Simulation summary

a-Se0.53Ge0.28S0.19 was studied in r2SCAN+rVV10 (remark: a learned potential made the glass; this method failed its lab check; its conductivities tend to be low), where its kAF (T = 600 K) equals 0.146 W/(m K).

Within r2SCAN+rVV10, amorphous Si27Se73 (remark: a learned potential made the glass; this method failed its lab check; its conductivities tend to be low) is found to have an Allen-Feldman thermal conductivity at 300 K of 0.135 W/(m K) and a Dth at 300 K of 0.116 mm²/s.

Within r2SCAN with HSE06's shift, a-Se0.37Ge0.36Te0.27 (remark: a learned potential made the glass; this method failed a lab check: Tauc gap, between like materials) is found to have a computed Tauc optical gap of 0.907 eV.

a-Se0.52Ge0.26Te0.22 was studied in r2SCAN+rVV10 (remark: a learned potential made the glass), where its harmonic heat capacity at 500 K equals 0.278 J g⁻¹ K⁻¹ and its harmonic heat capacity at 600 K equals 0.280 J g⁻¹ K⁻¹.

a-Se0.6Ge0.25Ga0.15 was studied in r2SCAN+rVV10 (remark: a learned potential made the glass), where its harmonic heat capacity at 500 K equals 0.322 J g⁻¹ K⁻¹ and its harmonic heat capacity at 600 K equals 0.324 J g⁻¹ K⁻¹.

Within r2SCAN with HSE06's shift, a-Se0.38As0.31Sb0.31 (remark: a learned potential made the glass; this method failed a lab check: Tauc gap, between like materials) is found to have a computed Tauc optical gap of 0.845 eV.

Within r2SCAN+rVV10, a-Se0.54Sb0.46 (remark: a learned potential made the glass) is found to have a site-averaged Sb Born charge of 2.65 e and a site-averaged Se Born charge of -2.26 e.

a-In0.57Al0.3Zr0.13O1.57 was studied in r2SCAN+rVV10 (remark: a learned potential made the glass), where its site-averaged Al Born charge equals 2.85 e, its site-averaged In Born charge equals 3.27 e, its site-averaged O Born charge equals -2.14 e and its site-averaged Zr Born charge equals 4.87 e.